Computed values

When a Sc–O defect pair (Sc_{Si}–O_{C}) in 4H-SiC in #186 (4H polytype, charge 0, spin 1/2, on the hexagonal site of C and the quasi-cubic site of Si, about C1 symmetry, nucleus: Sc with 1 O at 2.05 Å and 3 C at 2.11 to 2.15 Å, part of the defect, 3.05 Å from the atom with the most spin) is calculated with DD-PBE0 on HSE06 geometries (remark: transition-metal guests' couplings missed their lab check), the scandium-45 isotropic hyperfine constant is 28.8 MHz and the axial ⁴⁵Sc HFC parameter b (A_∥ = A_iso + 2b) is 13.4 MHz.